clean RuAl(110) slab, surface Ru atom (bonded to 6 Al and 4 Ru, and to Br of the adsorbate; 0.1 Å above the adsorbate-free surface's top heavy atom; one of 4 alike) beside reacted Br2 (split into 2 × Br (on Ru)), coverage = 1.00/nm2
functional: RPBE ΔSCF on r²SCAN+rVV10 geometries
remark: its lab check passed, but had no case like this; its calibration, in a metal, may not carry over; other products may be lower
Ru 3d5/2 core-level binding energy relative to E_F (calibrated against one experimental peak): 278.77 eV